Simulation summary

When oxygen on Mo(110), after 1000 L of O2 at 250 K is calculated with kinetic Monte Carlo on r²SCAN (VASP), the oxygen coverage θ_O is 1 ML. We ran kinetic Monte Carlo on the mean of r²SCAN and BEEF-vdW on surface oxygen on a monolayer Ru film on Re(0001) after 3 × 10⁻⁶ Torr·s of O2 at 300 K (remark: a saddle wasn't confirmed) and found that its oxygen coverage θ_O is 0.36 ML.